RPBE on r2SCAN geometries predicts that substitutional Pt on the Ti site in amorphous Ti₃₅Al₁₅N₅₀ (arithmetic mean over sites) (remark: not checked against measurements; a learned potential made the glass; sites were chosen for an easy hop of the host's atom) has an Em into a neighbouring V_Ti of 1.05 eV.